MgZrCoIn (F-43m)
functional: LDA
theoretical smallest direct gap: 0.961 eV

GdCoPb5 (P4/mmm)
functional: PET-OMat-S (machine-learned potential)
elastic constant C44: 2.17 GPa
Poisson's ratio (Hill average): 0.428
longitudinal speed of sound in a polycrystal: 2.297 km/s
transverse speed of sound in a polycrystal: 0.815 km/s
elastic Debye temperature: 91.92 K